With r2SCAN+rVV10 with HSE06 band edges, we obtain for Pm-3n Mo3Si(100) on P42/mnm Bi2MgO6(100) (remark: this method failed a lab check: a barrier's change between two metals on one substrate) an n-type SBH of -1.26 eV and a p-type SBH of 2.33 eV. Calculations on the α-In2Se3 monolayer (tetrahedral In down)/Ir(111) interface with r2SCAN+rVV10 with HSE06 band edges (remark: this method failed a lab check: a barrier's change between two contacts, against spectra) yield an n-type SBH of 0.624 eV and a p-type SBH of 0.913 eV.